{"compound": "F⁻-induced Ge–Si bond scission in the SiGe model cluster Ge(OH)F2-SiH3 in water", "system": "plus 3 explicit H2O, etchant conc. 1 M, proceeding associatively", "method": "DLPNO-CCSD(T)/CBS//B3LYP-D4 plus ωB97M-V/SMD solvation", "remark": "this method missed its lab check; the change with temperature is unreliable; ωB97M-V's barriers for Ge and SiGe are far above those from measured etch rates", "log₁₀(k_TST/s⁻¹) per bond (80 °C, [etchant] = 1 M)": -15.1}
{"compound": "gaseous OSiMe3", "system": "name: trimethylsiloxyl radical", "method": "G0W0@ωB97X-D3(BJ)//ωB97X-D3(BJ)", "remark": "not checked against measurements", "vertical ionization energy from occupied level 1 (counted from the HOMO, degenerate levels as one) [eV]": 10.6, "vertical ionization energy from occupied level 2 (counted from the HOMO, degenerate levels as one) [eV]": 10.9, "vertical ionization energy from occupied level 3 (counted from the HOMO, degenerate levels as one) [eV]": 11.2, "vertical ionization energy from occupied level 4 (counted from the HOMO, degenerate levels as one) [eV]": 11.5, "vertical ionization energy from occupied level 5 (counted from the HOMO, degenerate levels as one) [eV]": 12.3, "vertical ionization energy from occupied level 6 (counted from the HOMO, degenerate levels as one) [eV]": 12.6}